Simulation summary

We ran rev-vdW-DF2 on atomic O on the Al/Ni-terminated NiAl(110) surface (the most weakly bound atom of an adsorbed layer of 10.0 O atoms/nm² (7 per cell), with the others left on the surface, most stable site) and found that its height of O above the clean surface's top atoms is 1.14 Å, its distance from O to the nearest Al is 1.76 Å, its distance from O to the nearest Ni is 2.00 Å, its distance from O to the nearest other O of the layer is 2.88 Å and its Bader charge of O is -1.47 e.

When tricarbonyl(trimethylenemethane)ruthenium adsorbed on O-terminated TiN(111) with 1 ML O on the sites of the next N layer and H on 1/3 of the O atoms (0.93 nm² cell, gas at 10 Pa) is calculated with transition-state theory on rev-vdW-DF2//r²SCAN+rVV10 (remark: not checked against measurements), the log10 of the equilibrium fractional coverage by the intact molecule, ignoring reactions (250 °C) is -8.3.

We ran r²SCAN ΔSCF on r²SCAN+rVV10 geometries on an O atom (bonded to Ru; accepting 2 H bonds from N) of intact adsorbed RuO4 on amorphous Si3N4 with 4.3 NH2 and 4.3 NH per nm² (coverage 0.86 per nm²) (remark: not checked against measurements; one small patch, and a learned potential made the glass; the surface is metastable, as it has a lower form; a bond of the surface opens) and found that its initial-state part of the O 1s shift (relative to O bonded to Ru in gaseous RuO4) is -2.61 eV.

When an O atom (in C5O5W; bonded to C; O-C 1.14 Å) of reacted W(CO)6 (split into C5O5W (on Si) and CO (on Si)) on pristine p(2×2)-reconstructed Si(100) with buckled dimers (coverage 0.85 per nm²) is calculated with r²SCAN on r²SCAN+rVV10 geometries (remark: other products may be lower), the Bader charge of O (ground state) is -1.13 e.

When the point defect H_i in 2H-moly disulfide (2H polytype, at the measured lattice, charge -1, Cs symmetry, local vibrational mode: the highest of 3, mainly a stretch of S-H) is calculated with RPBE (remark: rough, as the stretch pulls hard on its neighbours), the harmonic wavenumber is 1645 cm-1.

We ran LAK on r²SCAN geometries on an O atom (neighbours Zn at 2.01 Å (which has 4 O), Ga at 2.09 Å (5 O), In at 2.16 Å (6 O), In at 2.31 Å (6 O); 2.51 Å from the defect) at interstitial H (charge 0; as H on metal; nearest metals Zn at 1.7 Å, Ga at 1.9 Å, In at 2.9 Å, Ga at 3.1 Å and In at 3.1 Å) in amorphous multicomponent oxide with In, Ga and Zn cations in a mole ratio of 2:2:1 (remark: a learned potential made the glass; the structure isn't a minimum in HSE06; this form is never the stable one in HSE06) and found that its isotropic ¹⁷O hyperfine coupling is -27.3 MHz, its principal ¹⁷O hyperfine value (smallest in size) is -5.7 MHz, its principal ¹⁷O hyperfine value (middle in size) is -5.9 MHz and its principal ¹⁷O hyperfine value (largest in size) is -70.3 MHz.

We ran rev-vdW-DF2 on the Co monomer on monolayer WSe2 (remark: the same calculation in r2SCAN+rVV10 missed its lab check on barriers; assumes that the spin changes freely along the path) and found that its hopping diffusion barrier in the easiest direction is 1.075 eV.

We ran r2SCAN meta-GGA on an O atom (bonded to 1 In, 1 Ga and 1 Zn; to 2 In, 1 Ga and 1 Zn without the defect; 2.33 Å from the defect) at an O vacancy holding two H (charge +2; as one H on metal and a hydroxyl; the missing O was bonded to 2 In and 2 Zn; nearest metals Zn at 1.7 Å, Zn at 1.9 Å, In at 2.9 Å, In at 3.4 Å and Ga at 3.5 Å) in amorphous InGaZnO4 (cooled at 270 K/ps) (remark: not checked against measurements; a learned potential made the glass; includes a lasting rearrangement of the glass; without the cell's charged background, about 0.2 eV higher per unit of positive charge; with the core hole its sign may differ) and found that its initial-state O 1s binding-energy shift (relative to its element's mean in the defect-free film) is -0.39 eV and its initial-state O 1s binding-energy shift (relative to the same atom without the defect) is -0.28 eV.